First-principles data

[RPBE//rev-vdW-DF2] HCHO(ads) on Ir(211) (remark: the same calculation in rev-vdW-DF2 missed its lab check on binding energies): harmonic ΔG_ads at 200 °C, 10 Pa = 0.08 eV, harmonic ΔG_ads at 300 °C, 10 Pa = 0.34 eV, harmonic ΔG_ads at 400 °C, 10 Pa = 0.59 eV
[PBEsol + Landauer transport] the Σ21 (111) twist grain boundary in fcc Cu (remark: the same calculation in r2SCAN missed its lab check): resistance–area product (RA) = 0.103 fΩ m², average reflection probability R = 10.3 %, Landauer G/A = 0.9989 ×10¹⁵ S/m²